DFT results

We ran scalar-relativistic LDA on an isolated pair of neutral La and Pb atoms (lowest electronic state found, relative to the separate atoms) (remark: not checked against measurements) and found that its interatomic potential energy U(r) at r = 0.9 Å is 592.1 eV, its interatomic potential energy U(r) at r = 1 Å is 375.8 eV and its interatomic potential energy U(r) at r = 1.1 Å is 243.0 eV.